First-principles data

Compound  Symmetry  Case  Method  Remark  Result
gas-phase dissociative ionization e⁻ + Si(OEt)3 → Si(OEt)2⁺ + OEt + 2 e⁻  -  -  ωB97M-V//ωB97X-D3(BJ)  not checked against measurements; a structure keeps a stray imaginary mode  thermochemical threshold energy at 0 K 10.97 eV
Ir growth on Ir(211) by thermal ALD with alternating Ir(C2H4)2Cp and N₂H₄ pulses  -  doses: 10 Pa for 2 s then 100 Pa for 10 s, with 5 s purges  a mean-field microkinetic model on optB88-vdW//rev-vdW-DF2 (worse than guessing on published processes)  this model missed its lab check; every site acts as a step edge in the model; the precursor already loosens a ligand as it lands; the model has no sink for the precursor's carbon, so any that stays limits growth; self-limited growth, with solid C favoured  net Ir growth per cycle (100 °C) 1.4 atoms/nm²; net Ir growth per cycle (300 °C) 1.2 atoms/nm²
InGaZnO₄  P2/m  Sn(In)-Oᵢ complex, ordered rows of Ga and Zn, defect charge +1, C1 point symmetry  HSE06 at r2SCAN's lattice  the structure may be metastable in r2SCAN  bond length O-O (at the defect) 1.412 Å
amorphous In-Ga-Zn oxide (In:Ga:Zn = 1:3:6)  -  O atom (bonded to 1 In, 1 Ga and 2 Zn; to 1 In, 1 Ga and 1 Zn without the defect; 2.59 Å from the defect) at an O vacancy holding one H (charge -1; as H on metal; the missing O was bonded to 2 Ga and 2 Zn; nearest metals Ga at 1.3 Å, Zn at 1.8 Å, Zn at 2.0 Å, Zn at 3.1 Å and Ga at 3.6 Å)  DFT-r2SCAN  not checked against measurements; a learned potential made the glass; metals trap two of the electrons, and in HSE06 such forms are almost never as stable as charge +1; includes a lasting rearrangement of the glass; without the cell's charged background, about 0.2 eV higher per unit of positive charge; with the core hole its sign may differ  initial-state O 1s binding-energy shift (relative to its element's mean in the defect-free film) 0.18 eV; initial-state O 1s binding-energy shift (relative to the same atom without the defect) 0.40 eV
amorphous In-Ga oxide (In:Ga = 2:1)  -  O atom (bonded to 2 In and 1 Ga at 1.85 to 2.25 Å), defect-free, quenched sample 2  DFT-r2SCAN  such values missed their lab check; a learned potential made the glass  quadrupole coupling C_Q of ¹⁷O -2.42 MHz; field-gradient asymmetry η 0.84
α-cristobalite SiO₂(101) slab terminated by 4.9 single Si–OH groups per nm² of surface  -  etch step (*O)3Si(CF3) + H2O(g) → (*O)2Si(CF3)(OH) + *OH (H2O breaking the Si-O back bond), computational cell spanning 1.63 nm² in the surface plane  HSE06-D3(BJ)//r2SCAN+rVV10  -  calculated gap of the thin slab with its surface states (before the step) 7.87 eV; highest occupied level of the slab (before the step, relative to vacuum) -9.34 eV; lowest unoccupied level of the slab (before the step, relative to vacuum) -1.47 eV; calculated gap of the thin slab with its surface states (at the transition state) 7.30 eV; calculated gap of the thin slab with its surface states (with the products adsorbed) 7.59 eV
amorphous indium gallium oxide (1:1 In:Ga) with one O replaced by N  -  O site with Ga–O = 1.83 Å and In–O = 2.09, 2.10 Å before defect formation  DD-PBE0  a learned potential made the glass; not checked against measurements, and a related check on crystals missed; a single hole may be bound too weakly; one site in one model  transition level below conduction band (0/-1) 0.77 eV; transition level above valence band (0/-1) 2.68 eV
Al(CH₃)I* on Mo(111)  -  -  RPBE//rev-vdW-DF2  the same calculation in rev-vdW-DF2 missed its lab check; some starts fell apart, so it may be short-lived  formation energy (against Al(s), CH4(g), HI(g) and H2(g)) -2.37 eV
the gas-phase dissociative ionization e⁻ + C2F5COF → C2F5⁺ + FCO + 2 e⁻  -  parent molecule: pentafluoropropionyl fluoride  B2GP-PLYP-D3(BJ)//ωB97X-D3(BJ)  this method's mean absolute error is over its lab check's limit  thermochemical threshold energy at 0 K 12.87 eV
the aqueous cleavage of the Si-O bond of SiH(OSiH3)2-OSiH3 (a cluster model of hydrogen silsesquioxane) by acid hydrolysis with H3O⁺  -  3 further explicit waters, etchant at 1 mol/L, associative path  ωB97M-V/SMD//B3LYP-D4  this method missed its lab check; probably too high, as the hydronium must stay beside the bond  Gibbs energy of the reactant complex relative to the separated reactants (25 °C) 48.2 kJ/mol; Gibbs energy of the first transition state relative to the separated reactants (Si-O forms and H transfer, 25 °C) 89.9 kJ/mol; Gibbs energy of the first intermediate relative to the separated reactants (adduct, 25 °C) 78.2 kJ/mol; Gibbs energy of the second intermediate relative to the separated reactants (adduct, 25 °C) 79.8 kJ/mol; Gibbs energy of the second transition state relative to the separated reactants (Si-O breaks and H transfer, 25 °C) 88.8 kJ/mol; Gibbs energy of the product complex relative to the separated reactants (25 °C) 59.4 kJ/mol
CaC2-type YC₂  -  r2SCAN lattice parameters and atomic positions  DFT-HSE06  -  ballistic conductance per area (across the (001) plane) 0.820 ×10¹⁵ S/m²; ballistic conductance per area (across the (100) plane) 0.650 ×10¹⁵ S/m²; ballistic conductance per area (across the (110) plane) 0.601 ×10¹⁵ S/m²; ballistic conductance per area (across the (101) plane) 0.703 ×10¹⁵ S/m²; ballistic conductance per area (across the (111) plane) 0.642 ×10¹⁵ S/m²
amorphous 2:2:1 indium-gallium-zinc oxide  -  O atom (bonded to 1 In and 2 Ga; 2.94 Å from the defect) at interstitial H (charge +1; as a hydroxyl; nearest metals Zn at 2.4 Å, Zn at 2.6 Å, In at 2.7 Å, In at 2.7 Å and In at 2.8 Å)  DFT-r2SCAN  such values missed their lab check; a learned potential made the glass  quadrupole coupling C_Q of ¹⁷O 5.20 MHz; field-gradient asymmetry η 0.06